{"formula": "Ta2PdS6", "sg": "C2/m", "case": "Ru substituting for Ta, 1 in 6", "xc": "rVV10", "density of states within about 0.4 eV of the Fermi energy [states/eV per atom]": 0.209}
{"formula": "AuPb2I7(100) surface", "sg": "P-1, #2", "case": "12.9 Å thick", "xc": "HSE06", "E_surf [J/m2]": 0.04}
{"formula": "RhMo2V3(110) surface", "sg": "P4/mmm, #123", "case": "4.3 Å thick", "xc": "HSE12", "density of states within about 0.2 eV of the Fermi energy [states/eV per atom]": 0.612}
{"formula": "AlGdF6", "sg": "Fm-3m, #225", "xc": "r2SCAN", "total magnetic moment per atom [Bohr magnetons per atom]": 0.88}
{"formula": "SnRbTe2S", "sg": "P-1, #2", "xc": "r2SCAN", "remark": "doubtful", "hole conductivity effective mass (directional harmonic mean) [m_0]": 0.495}
{"formula": "ZnCu2O4", "sg": "R3m, #160", "case": "substitutional gallium impurity at the zinc site (Ga_Zn) (6-fold site), 1/4 substitution", "xc": "HSE06", "remark": "doubtful: the cell isn't fully relaxed", "density of states within about 0.4 eV of the Fermi energy [states/eV per atom]": 0.274}
{"formula": "Ni9Pd3Co2Mn", "sg": "Cm, #8", "xc": "PBEsol", "E_f [eV/atom]": 0.07}
{"formula": "L12 Cu3Ag(111) surface", "sg": "Pm-3m, #221", "case": "6.4 Å thick", "xc": "TM", "remark": "doubtful: it includes the strain energy of another functional's geometry", "E_surf [J/m2]": 1.68}
{"formula": "Ba2HFBr2", "sg": "P-4m2, #115", "case": "substitutional chlorine impurity at the bromine site (Cl_Br), 1/8 substitution", "xc": "HSE06", "computed largest Eg near the Fermi energy [eV]": 4.921, "computed HOMO-LUMO energy gap ΔEHL [eV]": 4.921}
{"formula": "NaBeP", "sg": "P4/nmm", "case": "(100) surface, 11.2 Å film", "xc": "HSE06", "computed bandgap energy [eV]": 1.98}
{"formula": "CuScB(100) surface", "sg": "Cmcm, #63", "case": "6.8 Å thick", "xc": "LDA", "remark": "doubtful: it includes the strain energy of another functional's geometry", "E_surf [J/m2]": 2.47}
{"formula": "Cu3BiSe4", "sg": "Pmm2", "xc": "PBEsol", "density of states within about 0.4 eV of the Fermi energy [states/eV per atom]": 0.584}
{"formula": "CaF2-type platinum dialuminide", "case": "substitutional titanium impurity at the platinum site (Ti_Pt), 1/8 substitution", "xc": "TM", "substitution energy E_sub [eV]": 4.46}
{"formula": "Zn4Mg3S7", "sg": "Cm, #8", "case": "neutral vacant magnesium site (Va_Mg) (site 1 of 3), vs. pure elements, 42 atoms/cell", "xc": "PET-OMat-S (machine-learned potential)", "defect formation enthalpy ΔHf [eV]": 5.37}
{"formula": "Cs2NH5", "sg": "Cm", "xc": "r2SCAN", "E_f [eV/atom]": -0.29}
{"formula": "LaCsSTe", "sg": "R3m, #160", "xc": "HSE06", "lattice constant a [Å]": 4.519, "c lattice constant [Å]": 25.58}